Gd2TiO5 in Pnma
functional: r2SCAN+U with independent particles and r2SCAN+U's gap
νd: 23.3
polarization-dependent absorption edge shift: 0.25 eV
ion-clamped dielectric constant within the independent-particle approximation (IPA): 4.47
α at λ = 589 nm: 0.00 per μm
maximum theoretical power conversion efficiency (PCE) of a solar absorber layer 50 nm thick: 0.0 %

double perovskite Ba2NiMoO6
functional: r2SCAN+U with independent particles and r2SCAN+U's gap
νd: 8.4
ion-clamped dielectric constant within the independent-particle approximation (IPA): 5.79
α at λ = 589 nm: 0.00 per μm
maximum theoretical power conversion efficiency (PCE) of a solar absorber layer 30 nm thick: 2.28 %

orthorhombic magnesium germanium nitride
functional: r2SCAN with independent particles and HSE06's gap
νd: 31.4
polarization-dependent absorption edge shift: 0.24 eV
ion-clamped dielectric constant within the independent-particle approximation (IPA): 4.37
maximum theoretical power conversion efficiency (PCE) of a solar absorber layer 500 nm thick: 0.0 %
α at λ = 589 nm: 0.00 per μm

monoclinic Cu2MoO5 in No. 12
functional: r2SCAN with independent particles and HSE06's gap
νd: 14.1
polarization-dependent absorption edge shift: 0.10 eV
ion-clamped dielectric constant within the independent-particle approximation (IPA): 4.59
maximum theoretical power conversion efficiency (PCE) of a solar absorber layer 500 nm thick: 2.5 %
α at λ = 589 nm: 0.00 per μm

triclinic InSiS3 in No. 1
functional: r2SCAN+rVV10 with independent particles and HSE06's gap
νd: 14.4
polarization-dependent absorption edge shift: 0.05 eV
ion-clamped dielectric constant within the independent-particle approximation (IPA): 5.82
maximum theoretical power conversion efficiency (PCE) of a solar absorber layer 500 nm thick: 0.9 %
α at λ = 589 nm: 0.00 per μm

rhombohedral CdTi(BO3)2 in No. 148
functional: r2SCAN with independent particles and HSE06's gap
νd: 27.0
polarization-dependent absorption edge shift: 0.04 eV
ion-clamped dielectric constant within the independent-particle approximation (IPA): 3.90
maximum theoretical power conversion efficiency (PCE) of a solar absorber layer 500 nm thick: 0.0 %
α at λ = 589 nm: 0.00 per μm

orthorhombic strontium titanate in No. 38
functional: r2SCAN with independent particles and HSE06's gap
νd: 19.7
polarization-dependent absorption edge shift: 0.06 eV
ion-clamped dielectric constant within the independent-particle approximation (IPA): 4.89
maximum theoretical power conversion efficiency (PCE) of a solar absorber layer 500 nm thick: 0.1 %
α at λ = 589 nm: 0.00 per μm
experiment: SrTiO3 (perovskite, Pm-3m): electronic permittivity 5.2

Y3GaO6 in Cmc21
functional: r2SCAN with independent particles and HSE06's gap
νd: 46.4
polarization-dependent absorption edge shift: 0.19 eV
ion-clamped dielectric constant within the independent-particle approximation (IPA): 3.63
maximum theoretical power conversion efficiency (PCE) of a solar absorber layer 500 nm thick: 0.0 %
α at λ = 589 nm: 0.00 per μm

monoclinic MoTe2O7 in No. 14
functional: r2SCAN+rVV10 with independent particles and HSE06's gap
νd: 21.0
polarization-dependent absorption edge shift: 0.04 eV
ion-clamped dielectric constant within the independent-particle approximation (IPA): 4.79
maximum theoretical power conversion efficiency (PCE) of a solar absorber layer 500 nm thick: 0.0 %
α at λ = 589 nm: 0.00 per μm

rock-salt calcium oxide in No. 225
functional: r2SCAN with independent particles and HSE06's gap
νd: 43.2
polarization-dependent absorption edge shift: 0.00 eV
ion-clamped dielectric constant within the independent-particle approximation (IPA): 3.30
maximum theoretical power conversion efficiency (PCE) of a solar absorber layer 500 nm thick: 0.0 %
α at λ = 589 nm: 0.00 per μm
experiment: electronic permittivity 3.3 (rock-salt)

niningerite (magnesium sulfide)
functional: an independent-particle absorption spectrum (r2SCAN+rVV10, shifted to G0W0's gap)
νd: 31.1
long-wavelength birefringence in the independent-particle approximation: 0.000
polarization-dependent absorption edge shift: 0.00 eV
zero-frequency IPA refractive index n(0): 2.16
ion-clamped dielectric constant within the independent-particle approximation (IPA): 4.68
calculated energy of the absorption threshold above the fundamental gap: 0.96 eV
experiment: refractive index 2.27 (halite structure, at 589 nm), electronic permittivity 5.1 (rock salt)

monoclinic gadolinium molybdate in No. 15
functional: r2SCAN+U with independent particles and r2SCAN+U's gap
νd: 16.3
polarization-dependent absorption edge shift: 0.03 eV
ion-clamped dielectric constant within the independent-particle approximation (IPA): 4.93
α at λ = 589 nm: 0.00 per μm
maximum theoretical power conversion efficiency (PCE) of a solar absorber layer 30 nm thick: 0.1 %